DFT results

- CdI2-type PtSe<sub>2</sub>: rev-vdW-DF2 lowest optical phonon at the zone centre (negative if imaginary) 162.4 cm⁻¹
- Na<sub>2</sub>BaSnO<sub>4</sub> in P-6m2: MACE-MPA-0 (machine-learned potential) lowest optical phonon at the zone centre (negative if imaginary) 38.02 cm⁻¹
- TlAlPAs in Pmm2: DFT (PBEsol) lowest optical phonon at the zone centre (negative if imaginary) 58.84 cm⁻¹
- HfZrNb<sub>2</sub>Se<sub>8</sub> in P2/m: MACE-MPA-0 (machine-learned potential) lowest optical phonon at the zone centre (negative if imaginary) 36.92 cm⁻¹
- BaAu<sub>2</sub>Se<sub>2</sub> in I4/mmm: DFT (PBE) lowest optical phonon at the zone centre (negative if imaginary) -62.48 cm⁻¹
- CaCNi<sub>3</sub> in Pm-3m: MACE-MPA-0 (machine-learned potential) lowest optical phonon at the zone centre (negative if imaginary) -82.67 cm⁻¹
- In<sub>2</sub>GaAsSb<sub>2</sub> in P3m1: r2SCAN+rVV10 lowest optical phonon at the zone centre (negative if imaginary) 34.73 cm⁻¹
- SnGe3Si2P8 in Pm: MACE-MPA-0 (machine-learned potential) lowest optical phonon at the zone centre (negative if imaginary) -123.7 cm⁻¹
- BaAl<sub>2</sub>Te<sub>4</sub> in I422: PET-OMat-S (machine-learned potential) lowest optical phonon at the zone centre (negative if imaginary) 26.98 cm⁻¹
- GeSi<sub>2</sub>O<sub>6</sub> in C2: DFT (PBEsol) lowest optical phonon at the zone centre (negative if imaginary) 119.9 cm⁻¹, mean electronic relative permittivity 2.676, long-wavelength refractive index (mean over directions) 1.636
- MnNiP<sub>2</sub> in P-3m1: PET-OMat-S (machine-learned potential) lowest optical phonon at the zone centre (negative if imaginary) 154.6 cm⁻¹
- Ge<sub>7</sub>Si in Pmm2, +3% biaxial strain in (100), no Poisson relaxation: GFN1-xTB (tight binding) lowest optical phonon at the zone centre (negative if imaginary) 64.88 cm⁻¹